{"compound": "In2O3 (space group Ia-3) with 6.25% of the In atoms replaced by B (1.9×10²¹ cm⁻³)", "system": "periodic array of neutral dopants, site beside 6 O, at the undoped r2SCAN lattice, site symmetry 1, no spin-orbit coupling", "method": "HSE06 on r²SCAN geometries", "remark": "not checked against measurements; another form is close in energy, and other methods may prefer it", "calculated mean energy of the impurity band in the gap (above the valence band edge) [eV]": 0.16, "calculated bottom of the impurity band in the gap (above the valence band edge) [eV]": 0.08, "calculated top of the impurity band in the gap (above the valence band edge) [eV]": 0.24, "filling of the impurity band in the gap [%]": 100, "share on B of the impurity band in the gap [%]": 0.0, "share on B's neighbors of the impurity band in the gap [%]": 60}
{"compound": "clean Ir(111) surface", "system": "band of the symmetric C-H stretch of CH2 bonded to C and Ir (mixed with the antisymmetric C-H stretch of CH3 bonded to C; one mode per cell) at the reacting site before the step Et* + H* → C2H6 (earlier: C2H6 dissociates at a bond to H), 1.0 nm² cell", "method": "r²SCAN+rVV10", "mean length of the stretching bonds [Å]": 1.094, "Cartesian force constant between the bond's two atoms (along the bond) [eV/Å²]": 29.7, "share of the named motion in the band [%]": 58}
{"compound": "amorphous ternary oxide containing gallium and zinc in a mole ratio of 1 to 1", "system": "Ga atom (neighbours O at 1.81, 1.82 and 1.88 Å; H at 1.66 Å; nearest metal Zn at 2.93 Å; 1.66 Å from the defect) at an O vacancy holding two H (charge +2; as one H on metal and a hydroxyl; the missing O was bonded to 2 Ga and 1 Zn; nearest metals Zn at 1.7 Å, Ga at 1.8 Å, Ga at 3.0 Å, Ga at 3.1 Å and Ga at 3.6 Å)", "method": "HSE06 on r²SCAN geometries", "remark": "such values missed their lab check; a learned potential made the glass; includes a lasting rearrangement of the glass", "quadrupole coupling C_Q of ⁷¹Ga [MHz]": -15.0, "field-gradient asymmetry η": 0.39}
{"compound": "clean Cu(111) surface", "system": "S atom (bonded to 2 C, and to 2 Cu of the surface) of intact adsorbed Et2S, coverage 1.14 per nm²", "method": "PBEsol ΔSCF on r²SCAN+rVV10 geometries", "remark": "not checked against measurements", "core-level S 2p3/2 binding-energy shift (relative to S bonded to 2 C in gaseous Et2S, after adding the adsorbate-free surface's work function) [eV]": 0.07}
{"compound": "MoO2Cl2 on CH3/Mo(110) at a precoverage of 3.6 CH3/nm²", "system": "1.12 nm² cell", "method": "RPBE//rev-vdW-DF2", "remark": "the same calculation in rev-vdW-DF2 missed its lab check on clean surfaces; it may split as it lands", "change in adsorption energy from the clean surface (positive if weaker) [eV]": 0.25}
{"compound": "cyclo[CH(SiI3)CHCHCHCH]* → (Cp)* + SiI3* on the Ni/Si-terminated NiSi(010) surface (axes b < a < c)", "method": "harmonic transition-state theory on r²SCAN+rVV10//rev-vdW-DF2", "remark": "the same calculation in rev-vdW-DF2 missed its lab check on barriers; an adsorbate has partly split", "log10 of the backward rate constant in s⁻¹ (300 °C, per site at unit coverages)": -7.5}
{"compound": "amorphous In-Ga-Zn oxide (In:Ga:Zn = 1:1:4)", "system": "Zn atom (neighbours O at 1.89, 1.92 and 2.05 Å; nearest metal Ga at 2.87 Å; 2.05 Å from the defect) at an O vacancy with one H 2.5 Å away (charge 0; as H on metal; the missing O was bonded to 1 In, 1 Ga and 2 Zn; the metals nearest to the vacant site are Ga at 1.8 Å, Zn at 2.1 Å, In at 2.4 Å, Zn at 2.5 Å and Ga at 3.3 Å)", "method": "HSE06 on r²SCAN geometries", "remark": "not checked against measurements; a learned potential made the glass; the isotropic part lacks core polarization; this form is never the stable one in HSE06", "isotropic ⁶⁷Zn hyperfine coupling [MHz]": 61.7, "principal ⁶⁷Zn hyperfine value (smallest in size) [MHz]": 52.5, "principal ⁶⁷Zn hyperfine value (middle in size) [MHz]": 56.4, "principal ⁶⁷Zn hyperfine value (largest in size) [MHz]": 76.2}
{"compound": "pristine TiN(100)", "system": "C atom (in CH3; bonded to 3 H, and to Ti of the surface; one of 2 alike) of the adsorbed product of the step InMe2* → InMe* + Me* (earlier: InMe3 dissociates at its bond to Me), coverage 0.86 per nm²", "method": "RPBE ΔSCF on r²SCAN+rVV10 geometries", "remark": "not checked against measurements; the program warned about the relaxation's electronic state; the product may have lower forms", "core-level C 1s binding-energy shift (relative to C bonded to 3 H and In in gaseous InMe3, after adding the adsorbate-free surface's work function) [eV]": -3.60}